hydroxylated α-Al2O3(0001) slab carrying 15.3 bridging OH groups per square nanometer of surface, C atom (in a molecule with no bond to the surface; bonded to 4 C) of intact adsorbed tBuCOOH, surface coverage 0.73 nm⁻²
functional: HSE06 ΔSCF on r2SCAN+rVV10 geometries
remark: not checked against measurements
core-level C 1s binding-energy shift (relative to C bonded to 4 C in gaseous tBuCOOH): -1.11 eV